Simulation summary

crystal  space group  system  method  remark  result
4H-SiC/SiO2 heterostructure formed on the polar faces  -  O atom (bonded to 1 Si at 1.61 Å and 1 As at 1.83 Å with an angle of 114°; bonded to the added As; 3.0 Å into the amorphous SiO2 from the interface at the Si face (0001) of 4H-SiC) at a Si dangling bond (backed by three O) with As in place of the Si (charge 0; 4.7 Å into the amorphous SiO2 from the interface at the Si face (0001) of 4H-SiC) in a stack  HSE  one small model of the interface  q_O (IAO, ground state) -0.87 e
MoSi2(s) formation via MoI4(g) + 6 Si2Cl6(g) → MoSi2(s) + 6 SiCl4(g) + 4 SiCl3I(g)  -  -  CCSD(T) with measured sublimation enthalpies and rev-vdW-DF2's formation energy of the solid  -  enthalpy of reaction at 298 K -4.93 eV
cristobalite-like germanium diselenide  I-42d, No. 122  W interstitial (W_i), dopant-favourable growth limit, μ_W − μ_W(elemental) = -1 eV  r²SCAN+rVV10 with HSE06 band edges  a lower state may be missing; not checked against measurements  formation energy at the VBM for charge state -4 11.49 eV; formation energy with the Fermi level at midgap 3.89 eV
a-Ga-Zn-O (cation ratio Ga:Zn = 1:2)  -  13 O atoms (those within 4 Å of the defect) at an O vacancy holding one H (charge -1; as H on metal; the missing O was bonded to 1 Ga and 3 Zn; nearest metals Zn at 1.7 Å, Ga at 1.9 Å, Zn at 1.9 Å, Zn at 2.0 Å and Zn at 3.5 Å)  r²SCAN  not checked against measurements; a learned potential made the glass; it may ionize in a larger cell; metals trap two of the electrons, and in HSE06 such forms are almost never as stable as charge +1; without the cell's charged background, about 0.2 eV higher per unit of positive charge  site-averaged initial-state O 1s CLBE shift relative to the same sites without the defect -0.14 eV
reaction RhCl(CO)2* → RhCl(CO)* + CO* on Si-terminated MnP-type RhSi(011) (axes b < a < c) precovered with 20.2 Rh per nm²  -  lateral cell area: 1.58 nm²  rev-vdW-DF2  this method missed its lab check on clean surfaces' barriers; the surface itself rearranges; the clean surface's value is doubtful  change in transition-state energy from the clean surface, with both energies relative to the gas -1.66 eV
amorphous In-Ga-Zn-O (In:Ga:Zn = 2:1:1)  -  Ga atom (bonded to 5 O; 3.96 Å from the defect) at interstitial H (charge -1; as a hydroxyl; nearest metals In at 2.4 Å, Ga at 2.5 Å, In at 2.8 Å, In at 2.8 Å and In at 3.2 Å)  HSE06 on r²SCAN geometries  such values missed their lab check; a learned potential made the glass; it may ionize in a larger cell; metals trap two of the electrons, and in HSE06 such forms are almost never as stable as charge +1; includes a lasting rearrangement of the glass  ⁷¹Ga quadrupole coupling C_Q (eQV_zz/h) 16.2 MHz
pristine NiAl(110)  -  ordered monolayer of the thiol C12H10S (R-SH → RS* + ½ H2, R = biphenyl-4-yl), 2-molecule cell, 4.33 molecules/nm²  rev-vdW-DF2  this kind of calculation missed its lab check; such tilts were far too large  average angle between the molecular tails and the surface normal 24 degrees
monoclinic hafnia  -  complex of substitutional W on the Hf site and substitutional Sr on the Hf site (W_Hf–Sr_Hf), charge +1, spin 1/2, about C1 symmetry, nucleus: Sr with 7 O at 2.33 to 2.47 Å, part of the defect, 2.37 Å from the atom with the most spin  DD-PBE0 on HSE06 geometries  this charge is never the stable one  CQ(⁸⁷Sr) -68.5 MHz; Voronoi spin population of the atom 0.017 electrons